1. AlGeTaO6 (space group P42nm), (211) surface: r2SCAN meta-GGA E_surf 1.4 J/m2
2. Na4Pd2TeSe2S (space group Cm), (201) surface: r2SCAN+rVV10 E_surf 0.5 J/m2